| compound | symmetry | case | method | remark | result |
|---|---|---|---|---|---|
| α-cristobalite SiO2(101) slab carrying 4.9 NH2 per nm² of surface | - | surface Si atom (bonded to 4 O; 3.0 Å below the surface's top heavy atom; one of 4 alike) | r2SCAN ΔSCF on r2SCAN+rVV10 geometries | its lab check passed, but had no case like this; one of several forms of this termination; the surface is metastable, as it has a lower form | binding energy Eb of the silicon 2p3/2 level with respect to the vacuum level on a scale anchored to one measured peak 106.97 eV |
| RuSi | Pm-3m | O trapped at a vacancy of Ru, O next to 2 Si and 1 Ru | r2SCAN+rVV10 on rescaled r2SCAN geometries | not checked against measurements | ZPE-uncorrected E_bind(O_i–vacancy) with attraction taken as positive 2.56 eV; Eb(O–vacancy) for interstitial O (positive = bound, incl. r²SCAN ZPE) 2.55 eV |
| bare Cu(111) surface | - | reaction C2H5S* → C2H5* + S* at a full inhibitor layer of ethanethiol (bound by EtSH → C2H5S* + ½ H2; 6.1 per nm²), 1.48 nm² supercell | rev-vdW-DF2//r2SCAN+rVV10 | r2SCAN+rVV10 missed its lab check on layers' densities and losses; the products may lie far above their lowest places | energy of reaction to the adsorbed products 0.58 eV |
| a-InGaZnO4 at a low density of 5.53 g/cm³ | - | Ga atom (bonded to 4 O at 1.80 to 1.90 Å), no defects, quench #7 | r2SCAN with semicore states | such values missed their lab check; a learned potential made the glass | ⁷¹Ga QCC (C_Q) 36.9 MHz |
| Al atom adsorbed on Al/Cu-terminated CuAl(20-1) (C2/m phase) | - | reconstructed within the 1×1 surface cell to the lowest energy found, bulk cell angle β = 125° | r²SCAN | not checked against measurements; this form of the face wouldn't be stable in equilibrium | Vineyard prefactor for hopping along [0-10] 2.6 THz; imaginary frequency at the top of the migration barrier along [0-10], given as a positive number 3.3 THz |
| monoclinic P21/c Hf0.5Zr0.5O2 doped with 6.25% C on the cation sites | - | σ = 0, single SQS configuration, Hf15Zr15C2O64 | r2SCAN+rVV10 | - | effective CN of O 3.1; average bond distance of O to its bonded neighbors 2.048 Å |
| clean AlN(10-10) slab | - | surface Al atom (bonded to 3 N, and to N of the adsorbate; 0.1 Å above the adsorbate-free surface's top heavy atom) beside intact adsorbed SiMe3(NMe2), 1.08 nm⁻² coverage | r2SCAN+rVV10 | at best metastable, as a reacted form is lower | shortest Al–N bond length 1.80 Å; length of the longest aluminum–nitrogen bond 1.90 Å; Al(surface)-N(adsorbate) bond distance 2.06 Å |
| cubic Cu2 O1 | Pn-3m | Vac_Cu, charge -1, atom: Cu with 2 O at 1.84 Å, 3.0 Å from the defect | HSE06 ΔSCF on r2SCAN geometries | such values missed their lab check, which had only other elements | ΔEB(Cu 2p) relative to the perfect crystal -0.57 eV |